Calculated properties

Task: estimate the harmonic transition-state theory on optB88-vdW//rev-vdW-DF2 result for the reaction Ni(acac)2* → Ni(acac)* + acac* on Al/Ni-terminated NiAl(110) (acac: acetylacetonate) (remark: the same calculation in rev-vdW-DF2 missed its lab check on barriers; no saddle was found on the path).
Answer: log10 of the forward rate coefficient in s⁻¹ at 200 °C 11.0, log10 of the forward rate coefficient in s⁻¹ at 300 °C 11.5, log10 of the forward rate coefficient in s⁻¹ at 400 °C 11.9, log₁₀(k_−1/s⁻¹), reverse step, per site with θ = 1 for each reacting adsorbate, T = 300 °C 5.5 and log10 of the reaction probability per gas-surface collision at 300 °C 0.0

Task: estimate the harmonic transition-state theory on RPBE//rev-vdW-DF2 result for N<sub>2</sub>* → 2 N* on O-precovered Ru(0001) (11.8 O/nm²) (1.02 nm² surface supercell) (remark: the reactant is unbound in this method, so this means little).
Answer: log10 of the forward rate coefficient in s⁻¹ at 200 °C -24.5, log10 of the forward rate coefficient in s⁻¹ at 300 °C -18.2 and log10 of the forward rate coefficient in s⁻¹ at 400 °C -13.8

Q: What does harmonic transition-state theory on r²SCAN+rVV10//rev-vdW-DF2 give for CH<sub>3</sub>OH* → CH<sub>2</sub>OH* + H* on the Al-terminated Al<sub>3</sub>Ti(110) surface (remark: the same calculation in rev-vdW-DF2 missed its lab check on barriers)?
A: The log10 of the forward rate coefficient in s⁻¹ at 200 °C is -4.6, the log10 of the forward rate coefficient in s⁻¹ at 300 °C is -1.7, the log10 of the forward rate coefficient in s⁻¹ at 400 °C is 0.4 and the log10 of the reaction probability per gas-surface collision at 300 °C is -11.3.

Q: What does harmonic transition-state theory on optB88-vdW//rev-vdW-DF2 give for the reaction Rh(EtCp)(CO)2* + O* → Rh(cyclo[C(CHCH3)CHCHCHCH])(CO)2* + OH* on Rh(111) (remark: the same calculation in rev-vdW-DF2 missed its lab check on barriers; the barrier may be too low, as DFT didn't follow the whole path)?
A: The log₁₀(k<sub>1</sub>/s⁻¹), forward step, per site with θ = 1 for each adsorbed reactant, T = 200 °C is 4.2, the log₁₀(k<sub>1</sub>/s⁻¹), forward step, per site with θ = 1 for each adsorbed reactant, T = 300 °C is 5.8 and the log₁₀(k<sub>1</sub>/s⁻¹), forward step, per site with θ = 1 for each adsorbed reactant, T = 400 °C is 6.9.

Task: estimate the harmonic transition-state theory on rev-vdW-DF2 result for the reaction Mo(CH3C(CH2)(CH3)N)((CH3)3CN)(N(CH3)2)2* → Mo((CH3)3CN)(N(CH3)2)2* + CH3C(CH2)(CH3)N* on Si-terminated tetragonal MoSi2(112) (remark: this method missed its lab check on barriers; the barrier may be far too high, as the path may not begin at the reactant's lowest pose).
Answer: log10 of the forward rate coefficient in s⁻¹ at 200 °C -3.6, log10 of the forward rate coefficient in s⁻¹ at 300 °C -0.9 and log10 of the forward rate coefficient in s⁻¹ at 400 °C 1.0

Q: What does harmonic transition-state theory on rev-vdW-DF2 give for the surface step CH<sub>3</sub>CHC(O)CHCHCHC* + O* → CH<sub>3</sub>CHC(O)CCHCHC* + OH* on the (111) face of iridium (remark: this method missed its lab check on barriers)?
A: The log₁₀(k<sub>1</sub>/s⁻¹), forward step, per site with θ = 1 for each adsorbed reactant, T = 200 °C is 1.9, the log₁₀(k<sub>1</sub>/s⁻¹), forward step, per site with θ = 1 for each adsorbed reactant, T = 300 °C is 3.9, the log₁₀(k<sub>1</sub>/s⁻¹), forward step, per site with θ = 1 for each adsorbed reactant, T = 400 °C is 5.3 and the log₁₀(k_−1/s⁻¹), reverse step, per site with θ = 1 for each reacting adsorbate, T = 300 °C is 7.4.

Task: estimate the harmonic transition-state theory on rev-vdW-DF2 result for the reaction CHCC* → CH* + C2* on Si-terminated C49-TiSi2(021) (axes a < c < b) (remark: this method missed its lab check on barriers).
Answer: log10 of the forward rate coefficient in s⁻¹ at 200 °C -2.3, log10 of the forward rate coefficient in s⁻¹ at 300 °C 0.4, log10 of the forward rate coefficient in s⁻¹ at 400 °C 2.2 and log₁₀(k_−1/s⁻¹), reverse step, per site with θ = 1 for each reacting adsorbate, T = 300 °C 1.4

Q: What does harmonic transition-state theory on RPBE//rev-vdW-DF2 give for SiHCl<sub>2</sub>* → SiHCl* + Cl* on the Si-terminated Mo<sub>5</sub>Si<sub>3</sub>(110) surface?
A: The log10 of the forward rate coefficient in s⁻¹ at 200 °C is 4.1, the log10 of the forward rate coefficient in s⁻¹ at 300 °C is 5.6, the log10 of the forward rate coefficient in s⁻¹ at 400 °C is 6.7 and the log₁₀(k_−1/s⁻¹), reverse step, per site with θ = 1 for each reacting adsorbate, T = 300 °C is 4.7.

Q: What does harmonic transition-state theory on RPBE//rev-vdW-DF2 give for Al(CH<sub>3</sub>)<sub>3</sub>* dissociation into Al(CH<sub>3</sub>)<sub>2</sub>* and CH<sub>3</sub>* on the Al/Rh-terminated RhAl(110) surface?
A: The log10 of the forward rate coefficient in s⁻¹ at 200 °C is 12.9, the log10 of the forward rate coefficient in s⁻¹ at 300 °C is 12.9, the log10 of the forward rate coefficient in s⁻¹ at 400 °C is 12.9, the log₁₀(k_−1/s⁻¹), reverse step, per site with θ = 1 for each reacting adsorbate, T = 300 °C is 12.5 and the log10 of the reaction probability per gas-surface collision at 300 °C is -1.8.

Task: estimate the harmonic transition-state theory on RPBE//rev-vdW-DF2 result for SiI<sub>2</sub>OCH<sub>3</sub>* → SiIOCH<sub>3</sub>* + I* on the Si-terminated NbSi<sub>2</sub>(10-12) surface.
Answer: log10 of the forward rate coefficient in s⁻¹ at 200 °C 10.5, log10 of the forward rate coefficient in s⁻¹ at 300 °C 10.8 and log10 of the forward rate coefficient in s⁻¹ at 400 °C 11.1

Task: estimate the harmonic transition-state theory on rev-vdW-DF2 result for the bond-breaking step that turns adsorbed CH<sub>2</sub>CHCHCH into adsorbed CHCHCHCH plus hydrogen adatom on N/Ti-terminated TiN(100) (remark: this method missed its lab check on barriers).
Answer: log10 of the forward rate coefficient in s⁻¹ at 200 °C -1.3, log10 of the forward rate coefficient in s⁻¹ at 300 °C 1.1, log10 of the forward rate coefficient in s⁻¹ at 400 °C 2.8 and log₁₀(k_−1/s⁻¹), reverse step, per site with θ = 1 for each reacting adsorbate, T = 300 °C 9.5

Task: estimate the harmonic transition-state theory on RPBE//rev-vdW-DF2 result for the reaction WF6* + H* → WF5* + HF* on Si-terminated tetragonal WSi2(112) (remark: only an estimate, as no saddle converged; further bonds break past the saddle).
Answer: log₁₀(k<sub>1</sub>/s⁻¹), forward step, per site with θ = 1 for each adsorbed reactant, T = 200 °C -8.4, log₁₀(k<sub>1</sub>/s⁻¹), forward step, per site with θ = 1 for each adsorbed reactant, T = 300 °C -4.9, log₁₀(k<sub>1</sub>/s⁻¹), forward step, per site with θ = 1 for each adsorbed reactant, T = 400 °C -2.5 and log₁₀(k_−1/s⁻¹), reverse step, per site with θ = 1 for each reacting adsorbate, T = 300 °C 2.9

Task: estimate the harmonic transition-state theory on r²SCAN+rVV10//rev-vdW-DF2 result for the reaction C2H6* → C2H5* + H* on Mo(110) (remark: the same calculation in rev-vdW-DF2 missed its lab check on barriers).
Answer: log10 of the forward rate coefficient in s⁻¹ at 200 °C 6.5, log10 of the forward rate coefficient in s⁻¹ at 300 °C 7.4, log10 of the forward rate coefficient in s⁻¹ at 400 °C 8.0, log₁₀(k_−1/s⁻¹), reverse step, per site with θ = 1 for each reacting adsorbate, T = 300 °C 0.5 and log10 of the reaction probability per gas-surface collision at 300 °C -4.0

Q: What does harmonic transition-state theory on r²SCAN+rVV10//rev-vdW-DF2 give for the bond-breaking step that turns adsorbed CHNH<sub>2</sub> into adsorbed CHNH plus hydrogen adatom on Ni/Si-terminated NiSi(111) (remark: the same calculation in rev-vdW-DF2 missed its lab check on barriers)?
A: The log10 of the forward rate coefficient in s⁻¹ at 200 °C is 3.9, the log10 of the forward rate coefficient in s⁻¹ at 300 °C is 5.5, the log10 of the forward rate coefficient in s⁻¹ at 400 °C is 6.7 and the log₁₀(k_−1/s⁻¹), reverse step, per site with θ = 1 for each reacting adsorbate, T = 300 °C is 1.2.

Task: estimate the harmonic transition-state theory on r²SCAN+rVV10//rev-vdW-DF2 result for the SiClI* → SiI* + Cl* step on the Si-terminated RhSi(011) slab (MnP prototype, axes b < a < c) (remark: the same calculation in rev-vdW-DF2 missed its lab check on barriers).
Answer: log10 of the forward rate coefficient in s⁻¹ at 200 °C 8.6, log10 of the forward rate coefficient in s⁻¹ at 300 °C 9.3, log10 of the forward rate coefficient in s⁻¹ at 400 °C 9.8 and log₁₀(k_−1/s⁻¹), reverse step, per site with θ = 1 for each reacting adsorbate, T = 300 °C 9.5

Q: What does harmonic transition-state theory on rev-vdW-DF2 give for the formation of CHC* and H* from CH<sub>2</sub>C* on the Mo/N-terminated β-Mo<sub>2</sub>N(001) slab (remark: this method missed its lab check on barriers; the program warned about an electronic state)?
A: The log10 of the forward rate coefficient in s⁻¹ at 200 °C is 6.1, the log10 of the forward rate coefficient in s⁻¹ at 300 °C is 7.4, the log10 of the forward rate coefficient in s⁻¹ at 400 °C is 8.2 and the log₁₀(k_−1/s⁻¹), reverse step, per site with θ = 1 for each reacting adsorbate, T = 300 °C is 8.7.